Calculated properties

When GaMe2(OiPr) adsorbed on bare Cu(111) (coverage 0.67 per nm², intact) is calculated with vdW-DF2 (remark: the same calculation in r2SCAN+rVV10 missed its lab check; counts from the monomer, though the vapour can be largely dimers), the adsorption energy (negative if bound) is -0.80 eV.
We ran scalar-relativistic r²SCAN on the Zn + I system (two neutral atoms in free space) (lowest electronic state found, classical scattering by the repulsive part of the potential, Zn striking I at rest, by laboratory energy) (remark: not checked against measurements) and found that its nuclear stopping cross section (at 152 eV) is 306 eV Å², its nuclear stopping cross section (at 455 eV) is 587 eV Å², its nuclear stopping cross section (at 1515 eV) is 1100 eV Å² and its nuclear stopping cross section (at 4546 eV) is 1730 eV Å².
When ZrO2:Fe (12.5 cat%) in the monoclinic P21/c phase with compensating V_O on 3.12% of sites (stress-free, one quasi-random Zr28Fe4O62 cell) is calculated with PBEsol, the mean static permittivity (at fixed strain) is 22.5, the lowest principal static permittivity (at fixed strain) is 18.7, the middle principal static permittivity (at fixed strain) is 23.5 and the highest principal static permittivity (at fixed strain) is 25.2.
When a Zn atom (bonded to 4 O; 3.66 Å from the defect) at interstitial H (charge -1; as H on metal; nearest metals Zn at 1.6 Å, Ga at 1.7 Å, Zn at 3.0 Å, Zn at 3.2 Å and Ga at 3.3 Å) in am-InGaZnO4 is calculated with r2SCAN (remark: not checked against measurements; a learned potential made the glass; usually not the lowest form at this charge; without the cell's charged background, about 0.2 eV higher per unit of positive charge; with the core hole its sign may differ), the initial-state Zn 1s binding-energy shift (relative to its element's mean in the defect-free film) is 0.07 eV and the initial-state Zn 1s binding-energy shift (relative to the same atom without the defect) is -0.02 eV.
When the gas-phase dissociative ionization e⁻ + LaCl3(C2H4) → LaCl2(C2H4) + Cl⁺ + 2 e⁻ is calculated with CCSD(T)//ωB97X-D3(BJ) (remark: not checked against measurements), the thermochemical threshold energy at 0 K is 17.73 eV.
When an In atom (with a share of the trapped electrons; neighbours O at 2.14, 2.23 and 2.45 Å; H at 1.97 Å; nearest metal In at 3.24 Å; 1.52 Å from the defect) at an O vacancy holding one H (charge -1; as H on metal; the missing O was bonded to 3 In; nearest metals In at 1.5 Å, In at 2.1 Å, In at 2.4 Å, Zn at 2.4 Å and In at 3.6 Å) in indium zinc oxide (amorphous, 2 In per 1 Zn) is calculated with HSE06 ΔSCF on r²SCAN geometries (remark: not checked against measurements; a learned potential made the glass; it may ionize in a larger cell; metals trap two of the electrons, and in HSE06 such forms are almost never as stable as charge +1; includes a lasting rearrangement of the glass; without the cell's charged background, about 0.2 eV higher per unit of positive charge), the core-level In 3d binding-energy shift (relative to its element's mean in the defect-free film) is -0.26 eV.
When the F–vacancy complex (FC–VC) in 4H-SiC (P6_3mc) (in its lowest form at each charge) is calculated with DD-r²SCAN (remark: not checked against measurements), the relaxation volume (charge +1, Fermi level at the valence band top) is 3.1 Å³, the relaxation volume (charge +1, Fermi level at the conduction band bottom) is 3.6 Å³, the slope of the formation energy with tensile biaxial strain in the (001) plane (charge +1, Fermi level at the valence band top) is 85 meV/%, the slope of the formation energy with tensile strain under uniaxial stress along [100] (charge +1, Fermi level at the valence band top, minimum over orientations) is -59 meV/% and the slope of the formation energy with tensile strain under uniaxial stress along [100] (charge +1, Fermi level at the valence band top, maximum over orientations) is 219 meV/%.
When V_O near the m-HfO2(001)/a-SiO2 interface (6.0 Å into the amorphous SiO2 from interface 1, total charge 0, reaction: Si-Si + H2O → Si-OH + H-Si) is calculated with HSE06 + transition-state theory with a kT/h prefactor (remark: one path at one site in one model; may include a change elsewhere in the stack; not checked against measurements), the log10 of the zero-point-corrected forward rate per second (at 125 °C) is -9.1, the log10 of the zero-point-corrected forward rate per second (at 400 °C) is 0.1, the log10 of the zero-point-corrected reverse rate per second (at 125 °C) is -16.7 and the log10 of the zero-point-corrected reverse rate per second (at 400 °C) is -4.3.
When a Cl atom (bonded to Si, and to Ti of the surface; one of 2 alike) of intact adsorbed SiH2Cl2 on bare TiN(100) (coverage 0.86 per nm²) is calculated with RPBE ΔSCF on r²SCAN+rVV10 geometries (remark: not checked against measurements; at best metastable, as a reacted form is lower), the core-level Cl 2p3/2 binding-energy shift (relative to Cl bonded to Si in gaseous SiH2Cl2, after adding the adsorbate-free surface's work function) is -3.93 eV.
We ran rev-vdW-DF2 on the reaction SiCl3* → SiCl2* + Cl* on Si-terminated C49-TiSi2(021) (axes a < c < b) (remark: not checked against measurements) and found that its reaction energy (each species adsorbed separately) is -0.60 eV.
We ran PBEsol on HSE06 geometries on a vacancy of Y in cubic Y2O3 (Ia-3) (charge +1, spin 1, on the Y site with 6 O at a mean 2.28 Å, about C1 symmetry, nucleus: Y with 6 O at 2.17 to 2.40 Å, 2.4 Å from the atom with the most spin) (remark: the state is in doubt; the isotropic part lacks core polarization) and found that its isotropic ⁸⁹Y hyperfine coupling a is 1.75 MHz and its axial ⁸⁹Y hyperfine coupling b (A∥ = a + 2b) is -0.28 MHz.
When a single Ru adatom on one layer of pseudomorphic Ni on Ru(0001) is calculated with PBEsol (remark: the added element's arrangement is assumed), the energy in the hcp hollow less that in the fcc hollow is -0.572 eV.
When the decomposition of chemisorbed or physisorbed Sc(C2H5)Br2 to surface-bound Sc(C2H4)Br2 and H on Al/Sc-terminated Al3Sc(111) is calculated with optB88-vdW//rev-vdW-DF2 (remark: the same calculation in rev-vdW-DF2 missed its lab check; the barrier may be too low, as DFT didn't follow the whole path), the activation barrier from the adsorbed reactant is 0.81 eV.
We ran rev-vdW-DF2 on Ni substituting for one Si atom at a depth of 2.6 Å in Si-terminated RhSi(011) (MnP structure) (axes b < a < c) (remark: this method missed its lab check on pure metals) and found that its substitution energy (Ni taken from ferromagnetic solid Ni, Si returned to solid Si) is 2.69 eV and its segregation energy (from the like site 4.2 Å deep, negative if this site is favored) is 0.02 eV.
We ran optB88-vdW//rev-vdW-DF2 on Ta(CH3OH)(NH2) adsorbed on the N-terminated (10-11) surface of ε-TaN (remark: the same calculation in rev-vdW-DF2 missed its lab check) and found that its formation energy (against Ta(s), CH4(g), H2O(g), NH3(g) and H2(g)) is -0.86 eV.
We ran ωB97M-V//ωB97X-D3(BJ) on the gas-phase dissociation Ta(NMe2)5⁻ → Ta(NMe2)4 + NMe2⁻ (remark: not checked against measurements; the ion is at best metastable) and found that its dissociation energy at 0 K is 2.31 eV.
We ran r²SCAN+rVV10 on the band of the bend of SiH bonded to three O (mixed with the motion of the slab's own bonds; 16 modes per cell) on α-cristobalite SiO2(101) with 4.9 Si-H per nm² (1.6 nm² cell) (remark: not checked against measurements) and found that its infrared intensity (per cell, field normal to the surface) is 56 km/mol.
We ran r2SCAN on an H at an O vacancy site in amorphous In Ga oxide with In and Ga in the atomic ratio 1:1 (charge +1, with H bonded to In at 1.87 Å, In at 1.96 Å, and 2.57 Å from the nearest O) (remark: a learned potential made the glass; this method's wavenumbers just missed their lab check) and found that its highest harmonic wavenumber of H is 1450 cm-1 and its Bader charge of H is -0.45 e.
When the reaction O(surface) + H2S(g) → S(surface) + H2O(g) on monoclinic HfO2 with 10.7 S-for-O substitutions per nm² on its originally clean (-111) facet (1.31 nm² cell) is calculated with HSE06//r²SCAN+rVV10 (remark: not checked against measurements; a rebuilt layer, which a real surface needn't reach), the mean reaction energy (from zero up to this coverage) is 0.49 eV and the mean reaction energy (from 6.9 per nm² up to this coverage) is 0.96 eV.
When a Zr atom (bonded to 3 N and 5 C, and to O of the surface) of intact adsorbed ZrCp(NMe2)3 on Ir(111) with a quarter monolayer of O adsorbed at fcc hollows in a (2×2) pattern (coverage 0.98 per nm²) is calculated with r²SCAN+rVV10, the shortest bond length Zr-N is 2.11 Å, the longest bond length Zr-N is 2.22 Å, the shortest bond length Zr-C is 2.51 Å, the longest bond length Zr-C is 2.58 Å, the bond length Zr-O (to the surface) is 2.29 Å and the height above the adsorbate-free surface's top heavy atom is 2.5 Å.
We ran DD-r²SCAN on Au on Si's site in beta-Si3N4 (P63/m) (in its lowest form at each charge) (remark: not checked against measurements) and found that its relaxation volume (charge -2, Fermi level at the valence band top) is 14.8 Å³ and its relaxation volume (charge -2, Fermi level at the conduction band bottom) is 10.3 Å³.
When a Zn atom (bonded to 4 O at 1.83 to 2.03 Å) in gallium zinc oxide (amorphous, 1 Ga per 5 Zn) (defect-free, quenched sample 2) is calculated with r2SCAN (remark: such values missed their lab check; a learned potential made the glass; the sign means little, as η is near 1), the quadrupole coupling C_Q of ⁶⁷Zn is -25.7 MHz and the field-gradient asymmetry η is 0.91.
We ran PBE0-D3(BJ)/SMD//B3LYP-D4 on the aqueous cleavage of the Si-N bond of SiF3-N(SiH3)2 (a cluster model of silicon nitride) by HO2⁻ (keeping its O-O bond) (3 further explicit waters, etchant at 1 mol/L, associative path) (remark: this method missed its lab check) and found that its Gibbs energy of the fourth transition state relative to the separated reactants (Si-N breaks, 25 °C) is -33.6 kJ/mol and its Gibbs energy of the product complex relative to the separated reactants (25 °C) is -72.2 kJ/mol.
When Al(CH3)Cl2* → Al(CH3)Cl* + Cl* on the Al-terminated Al3Ta(110) surface is calculated with optB88-vdW//rev-vdW-DF2 (remark: this method puts whole depositions too far uphill), the reaction energy (each species adsorbed separately) is 0.49 eV.
When a Be dopant on an Al site (BeAl) in B2 RuAl (Pm-3m) is calculated with PBEsol (remark: not checked against measurements), the isotropic principal value of the elastic dipole (positive if it expands the crystal) is -6.3 eV.
We ran transition-state theory on optB88-vdW//r²SCAN+rVV10 on the reaction HfCp(NMe2)3 → C11H22HfN3* + H* (by C-H scission; HfCp(NMe2)3 = (cyclopentadienyl)tris(dimethylamido)hafnium) at a full inhibitor layer of hexafluoroacetylacetone (enol) (bound by Hhfac → C5HO2F6* + ½ H2; 2.0 per nm²) on bare W(110) (1.48 nm² cell, gas at 10 Pa) (remark: not checked against measurements; a product has no bond to the surface, and might desorb; assumes that the H is carried off; with estimated vibrations) and found that its log10 of the net rate per site in s⁻¹, ignoring competing reactions (150 °C) is 1.1, its log10 of the net rate per site in s⁻¹, ignoring competing reactions (250 °C) is -0.5 and its log10 of the net rate per site in s⁻¹, ignoring competing reactions (350 °C) is -1.5.
When the reaction O-H* + O-Sn(NMe2)3* → (O)2Sn(NMe2)2* + HNMe2 (later ligand exchange; following O-H* + Sn(NMe2)4 → O-Sn(NMe2)3* + HNMe2; the grafted Sn is bonded to one O and one OH of the surface) on hydroxylated wurtzite ZnO(0001) with 5.6×10¹⁴ cm⁻² bridging OH groups (1.08 nm² cell) is calculated with transition-state theory on HSE06-D3(BJ)//r²SCAN+rVV10 (remark: r2SCAN+rVV10 missed its lab check on barriers; the polar slab has an unscreened field; the products lie above the transition state), the log10 of the rate constant of crossing the barrier in s⁻¹ (100 °C) is 7.2, the log10 of the rate constant of crossing the barrier in s⁻¹ (200 °C) is 8.4, the log10 of the rate constant of crossing the barrier in s⁻¹ (300 °C) is 9.2 and the log10 of the rate constant of crossing the barrier in s⁻¹ (400 °C) is 9.8.
We ran r2SCAN on N_i in a supercell of a-HfO2 between TaN(001) electrode slabs with an added 4.8 O per nm² (1.6 Å from the electrode's outer plane at interface 1, 8.0×10¹³ per cm²) (remark: one site in one model; not checked against measurements) and found that its formation energy at the electrode's Fermi level (against N2 molecules) is 0.14 eV.
When the (111) CTB in ZnSe (F-43m) (a rotation twin, with 10×10²⁰ free holes per cm³) is calculated with PBEsol on r²SCAN geometries (remark: not checked against measurements), the fault energy is 10.2 mJ/m².
We ran r2SCAN on an In atom (neighbours O at 2.11, 2.13, 2.20, 2.33 and 2.34 Å; H at 1.81 Å; nearest metal Ga at 2.97 Å; 1.81 Å from the defect) at an O vacancy holding two H (charge 0; as two H on metals; the missing O was bonded to 3 In and 1 Zn; nearest metals Zn at 2.1 Å, In at 2.2 Å, In at 2.3 Å, In at 2.5 Å and Zn at 3.1 Å) in amorphous In-Ga-Zn oxide (In:Ga:Zn = 4:2:3) (remark: not checked against measurements; a learned potential made the glass; with the core hole its sign may differ) and found that its initial-state In 1s binding-energy shift (relative to its element's mean in the defect-free film) is 0.07 eV and its initial-state In 1s binding-energy shift (relative to the same atom without the defect) is 0.04 eV.
We ran r2SCAN on a single N adatom per surface supercell on the Si-terminated (001) face of MnP-structured NiSi (cut with its top layer 0.59 Å above the next (Ni) layer, 103 Å² surface cell) (remark: not checked against measurements; the bare face reconstructs in this cell) and found that its fraction of reflected electrons that keep their in-plane wavevector is 0.48 and its fraction of electrons reflected into another band is 0.38.
When gaseous RuOBr2 (name: dibromooxoruthenium) is calculated with B2GP-PLYP-D3(BJ)//ωB97X-D3(BJ) (remark: not checked against measurements; a ground state's spin is unsure; spin-contaminated), the vertical ionization energy is 9.48 eV and the adiabatic ionization energy is 9.40 eV.